Calculated properties

| Formula | Space group | Case | Theory | Density of states within about 0.2 eV of the Fermi energy [states/eV per atom] |
|---|---|---|---|---|
| AgTiB | Cmcm | (100) in-plane biaxial strain of +2.4%, no out-of-plane cell relaxation | BLYP | 0.479 |